First-principles data

## Mo₄RhB₄ (C2/m, monoclinic)
r²SCAN results
energy above competing phases: 27 meV/atom

## CuHgO₂ (I4₁/a, tetragonal)
r2SCAN+U results
shear modulus: 34 GPa
Young's modulus: 91 GPa